First-principles data

Calculations on a neutral N vacancy (V_N) (site 2 of 3) in Hf5N6Zr [P-6m2] (48-atom cell) with DFT-PBE yield a N(E) within ~0.4 eV of EF of 0.271 states/eV per atom.
With DFT-r2SCAN, we obtain for Ta substituting for Th (Ta_Th) in Cr2Si2Th [I4/mmm] (1 in 5) a N(E) within ~0.4 eV of EF of 0.554 states/eV per atom, a net spin magnetization integrated over the cell of 0.000 Bohr magnetons and a maximum local spin moment of 2.689 Bohr magnetons.